otherwise clean Ge(001)-2×1 with its in-plane lattice constant strained by −1.5%, reaction GeH3* → GeH2* + H* (decomposition of an adsorbed fragment; the group's H moves to a surface Ge atom that is three or more bonds from its site) at the two atoms of one dimer (Ge-GeH3 and Ge-H), A = 2.48 nm² per surface cell
functional: r2SCAN+rVV10
transition-state interatomic distance of the H–Ge bond made in the reaction: 1.63 angstrom
transition-state interatomic distance of the Ge–H bond broken in the reaction: 2.43 angstrom
lower bound on the imaginary vibrational wavenumber of the transition state: 239 cm⁻¹